Simulation summary

HSE06, on the structure from r²SCAN predicts that Na3VO4 [P21, #4] has a high-frequency dielectric constant (HSE06) of 2.62.
HSE06, on the structure from r²SCAN+rVV10 predicts that α-K2ZnBr4 has a high-frequency dielectric constant (HSE06) of 2.77.
HSE06, on the structure from r²SCAN predicts that Cs6W2MoO12 [Fddd, #70] has a high-frequency dielectric constant (HSE06) of 2.48.
HSE06, on the structure from r²SCAN predicts that CaSiF6 [R-3, #148] has a high-frequency dielectric constant (HSE06) of 1.84.
HSE06, on the structure from r²SCAN predicts that NaB2AsO6 [R-3] has a high-frequency dielectric constant (HSE06) of 2.88.
HSE06, on the structure from r²SCAN predicts that MgZn2P2 [P-3m1, #164] has a high-frequency dielectric constant (HSE06) of 10.13.
HSE06, on the structure from r²SCAN gives Sc2CO [R-3m, #166] a high-frequency dielectric constant (HSE06) of 6.28.